Calculated properties

a-SiO₂ with a surface OH coverage of 4.1 per nm², reaction O-H* + Si2H6 → O-SiH2(SiH3)* + H2, lateral cell area 1.45 nm², under 10 Pa of gas by transition-state theory on r2SCAN+rVV10 (remark: not checked against measurements; one patch of a glass that a learned potential made; the slab has a lower form) → log10 of the attempt frequency for desorption of the volatile product in s⁻¹ at 250 °C 12.0, log10 of the desorption rate constant of the gaseous product in s⁻¹ at 250 °C 12.6
a-Si₃N₄ with 4.3 NH₂/nm² and 4.3 NH/nm², reaction N-H* + SiH3(nBu) → N-SiH2(nBu)* + H2 (SiH3(nBu) = butylsilane), lateral cell area 1.16 nm², under 10 Pa of gas by transition-state theory on r2SCAN+rVV10 (remark: not checked against measurements; its edge-sharing tetrahedra may be unusually reactive; one patch of a glass that a learned potential made; the slab has a lower form) → log10 of the attempt frequency for desorption of the volatile product in s⁻¹ at 250 °C 12.7, log10 of the desorption rate constant of the gaseous product in s⁻¹ at 250 °C 12.9
Ge(100)-(2×1) with two H per dimer, one on each dimer atom, reaction Ge-H* + BuSH → Ge-SBu* + H2 (BuSH = butanethiol), lateral cell area 1.28 nm², under 10 Pa of gas by transition-state theory on r2SCAN+rVV10 (remark: not checked against measurements) → log10 of the attempt frequency for desorption of the volatile product in s⁻¹ at 250 °C 12.5, log10 of the desorption rate constant of the gaseous product in s⁻¹ at 250 °C 12.9